Q: What does a mean-field microkinetic model on rev-vdW-DF2 (worse than guessing on published processes) give for thermal ALD of HfN on Hf/N-terminated HfN(100) from Hf(N(CH3)2)3Cp, then (CH3)3CNH2 (doses: 10 Pa for 2 s then 100 Pa for 10 s, with 5 s purges) (remark: this model missed its lab check; the model lacks some of a nitride's states, so a lack of growth may be false; growth from the precursor alone may be false; the model has no sink for the precursor's carbon, so any that stays limits growth; no growth of HfN, with solid C favoured; that may be false, as this functional puts deposition too far uphill)?
A: The net Hf growth per cycle (100 °C) is 0.00 atoms/nm², the net N growth per cycle (100 °C) is 0.00 atoms/nm², the net Hf growth per cycle (200 °C) is 0.00 atoms/nm², the net N growth per cycle (200 °C) is 0.00 atoms/nm², the net Hf growth per cycle (300 °C) is 0.00 atoms/nm² and the net N growth per cycle (300 °C) is 0.00 atoms/nm².

Task: estimate the result of a mean-field microkinetic model on optB88-vdW//rev-vdW-DF2 (worse than guessing on published processes) for thermal ALD of HfSi on Si-terminated HfSi(210) (axes b < c < a) from Hf(CH3)2Cp2, then SiH2I2 (doses: 10 Pa for 2 s then 100 Pa for 10 s, with 5 s purges) (remark: this model missed its lab check; the model has no sink for the precursor's carbon, so any that stays limits growth; no growth of HfSi, with solid SiC favoured; that may be false, as this functional puts deposition too far uphill).
Answer: net Hf growth per cycle (400 °C) 0.00 atoms/nm² and net Si growth per cycle (400 °C) 0.00 atoms/nm²